Simulation summary

Task: estimate the PBEsol ΔSCF on r2SCAN+rVV10 geometries result for a C atom (in C3H7O; bonded to 3 H and C; C-C 1.52 Å) of reacted iPrOH (split into C3H7O (on Ga) and H (on N)) on bare (101̄0) face of GaN (coverage 1.01 per nm²) (remark: not checked against measurements; other products may be lower).
Answer: C 1s core-level shift (CLS) relative to C bonded to 3 H and C in gas-phase iPrOH, averaged over 2 such atoms -1.35 eV

Q: What does r2SCAN+rVV10 give for a shorted capacitor of wurtzite Ga0.67Sc0.33N (0001) between Re(0001) electrodes (8 cation planes thick, ordered alloy with zigzag chains of the rarer cation, hcp Re strained to fit the film, single domain, planes counted from the interface that the polarization points away from) (remark: not checked against measurements; an interface reacted)?
A: The DOS(EF) of cation plane 7 is 0.019 per eV per cation and the DOS(EF) of cation plane 8 is 0.056 per eV per cation.

Q: What does rev-vdW-DF2 give for HCOOH* dissociation into HCO* and OH* on Pt(111) (remark: this method missed its lab check)?
A: The forward activation barrier from the adsorbed reactant is 0.82 eV and the transition-state level on the energy profile, with the gas-phase reactant as zero is 0.21 eV.

Q: What does r2SCAN+rVV10 give for a single Pt adatom on hydroxylated monoclinic HfO2(-111), with 2.3 terminal OH and 2.3 bridging OH per nm² (unreacted with the surface) (remark: this method missed its lab check)?
A: The adatom binding energy Eb, free-atom reference (positive = bound) is 3.88 eV.

Q: What does r²SCAN give for an O atom (bonded to 3 Ga; 3.32 Å from the defect) at an O vacancy (charge +2; the missing O was bonded to 3 Ga; nearest metals Ga at 2.4 Å, Ga at 2.5 Å, Ga at 2.7 Å, Ga at 3.1 Å and Ga at 3.7 Å) in amorphous Ga2O3 (remark: such values missed their lab check; a learned potential made the glass; includes a lasting rearrangement of the glass)?
A: The ¹⁷O quadrupole coupling constant (C_Q) is 6.57 MHz and the asymmetry parameter of the nuclear quadrupole interaction is 0.53.

Task: estimate the harmonic transition-state theory on r2SCAN+rVV10//rev-vdW-DF2 result for the reaction RhCl(CO)₂* → Rh(CO)₂* + Cl* on Si-terminated MnP-type RhSi(011) (axes b < a < c) precovered with 12.6 H per nm² (1.58 nm² cell) (remark: the same calculation in rev-vdW-DF2 missed its lab check on clean surfaces' barriers; the layer rearranges into a higher form than its reference, and a lower one may exist; it may split as it lands; may be too fast, as any rise to the separated fragments isn't counted).
Answer: log10(kf/s⁻¹) at 200 °C 6.9, log10(kf/s⁻¹) at 300 °C 7.9 and log10(kf/s⁻¹) at 400 °C 8.5

Q: What does r2SCAN+rVV10 on rescaled rev-vdW-DF2 geometries give for inward hopping of N at the Mo (111) facet (the most weakly bound atom of an adsorbed layer of 9.7 N atoms/nm² (5 per cell), with the others left on the surface, from its most stable site up to 2.15 Å deep to that 2.15 to 4.3 Å deep) (remark: not checked against measurements; the layer reconstructs the surface, and other reconstructions may be lower; metastable, as a structure with one of the layer's atoms under the surface lies lower; a whole plane shifted sideways, so it may depend on the slab's size; a lower minimum on the outer side makes the barrier from there higher; the saddle leads to a state with another adatom moved)?
A: The energy barrier for the entire pathway, neglecting zero-point vibrational energy is 1.27 eV.

Task: estimate the optB88-vdW//rev-vdW-DF2 result for C₂H₅* on Al/Ru-terminated RuAl(110) (1.01 nm² cell) (remark: not checked against measurements).
Answer: E_form per adsorbate (mean, 7.9 nm⁻², reference states CH₄(g), H₂(g)) 1.41 eV and E_form per adsorbate (mean, 8.9 nm⁻², reference states CH₄(g), H₂(g)) 1.65 eV

Q: What does harmonic transition-state theory on rev-vdW-DF2 give for the reaction ZrCpCl3* → ZrCpCl2* + Cl* on Al-terminated D023-ZrAl3(110) (remark: this method missed its lab check on barriers)?
A: The log10(kf/s⁻¹) at 200 °C is 11.6, the log10(kf/s⁻¹) at 300 °C is 11.8, the log10(kf/s⁻¹) at 400 °C is 11.9, the log10 of the reverse rate coefficient in s⁻¹ per surface site at 300 °C, for unit coverages of the reacting species is 7.1 and the log10 of the reactive sticking coefficient at 300 °C is 0.0.

Task: estimate the rev-vdW-DF2 result for the band of the O-H stretch of weakly hydrogen-bonded OH bonded to two Al and Mo (one mode per cell) at the reacting site before the step O-H* + (O)2MoF4* → (O)3MoF3* + HF (earlier: MoF6 binds at O-H and loses F as HF, then the grafted group loses F as HF to another O-H) on hydroxylated α-Al2O3(0001), with 15.3 bridging OH per nm² (1.4 nm² cell).
Answer: mean bond length ⟨r⟩ of the stretching bonds 0.974 angstrom

Q: What does binary-encounter-Bethe (BEB) theory on G0W0 levels//ωB97X-D3(BJ) give for gaseous Fe(CO)2(NO)2 (name: dicarbonyldinitrosyliron) (remark: not checked against measurements; spin-contaminated)?
A: The maximum total ionisation cross section by electron impact is 16.1 Å² and the electron energy at the ionization cross section maximum is 99 eV.

Q: What does transition-state theory on RPBE with r2SCAN+rVV10's prefactor give for a single Ir adatom at a B step (with a triangular microfacet), with Al in every second site of its edge, of Ir(111) (remark: the same calculation in r2SCAN+rVV10 missed its lab check on barriers; the adatom is metastable, as it's lower once it enters or rearranges the surface; the added element's arrangement is assumed)?
A: The adatom jump rate per path on the terrace at 25 °C is 1.1e+07 s⁻¹, the adatom jump rate per path on the terrace at 100 °C is 1.3e+08 s⁻¹, the adatom jump rate per path on the terrace at 250 °C is 2.1e+09 s⁻¹ and the adatom jump rate per path on the terrace at 400 °C is 1e+10 s⁻¹.

Task: estimate the PBEsol result for rutile-type TiO₂ ((100) film at 0% biaxial strain, space group I212121, the ideal rutile cell's axes) (remark: the same calculation in r2SCAN+rVV10 missed its lab check; its symmetry isn't settled; r2SCAN+rVV10 missed a lab check of how strain shifts anatase's soft mode; undoped rutile TiO2 comes out much too soft).
Answer: soft-mode share of the a-axis lattice permittivity 0.93 and relative contribution of the soft mode to the lattice dielectric constant along b 0.93

Task: estimate the r²SCAN result for an O atom (bonded to 3 Ga; 2.99 Å from the defect) at an O vacancy (charge 0; the missing O was bonded to 1 In and 2 Ga; nearest metals Ga at 1.7 Å, In at 1.8 Å, Ga at 2.4 Å, Ga at 3.4 Å and Ga at 3.4 Å) in amorphous oxide of In and Ga in the atomic ratio 1:2 (remark: such values missed their lab check; a learned potential made the glass; it may ionize in a larger cell).
Answer: ¹⁷O quadrupole coupling constant (C_Q) 6.09 MHz and asymmetry parameter of the nuclear quadrupole interaction 0.18

Q: What does PBEsol ΔSCF on r2SCAN geometries give for B_Mg-Ga_Mg in Mg1 O1 (charge 0, atom: Ga with 4 O at 1.87 to 2.42 Å and 1 B at 1.91 Å, part of the defect) (remark: such values missed their lab check, which had only other elements)?
A: The Ga 2p core-level binding energy shift relative to substitutional Ga on the Mg site in charge state +1 is -0.90 eV.

Q: What does r2SCAN+rVV10 give for the band of the rock of NH2 bonded to Hf (mixed with the Hf-N stretch of NH2 bonded to Hf; 2 modes per cell) at the reacting site after the step O-HfBr3* + NH3 → O-HfBr2(NH2)* + HBr (earlier: HfBr4 binds at O-H and loses Br as HBr) on (101) surface of α-cristobalite SiO₂ with 4.9 Q³ silanols/nm² (1.6 nm² cell) (remark: such values missed their lab check in r2SCAN+rVV10; the product may have lower forms; less sure, as it couples to atoms that were held)?
A: The mean harmonic wavenumber weighted by IR intensity is 598 1/cm and the harmonic frequency with H replaced by D is 491 1/cm.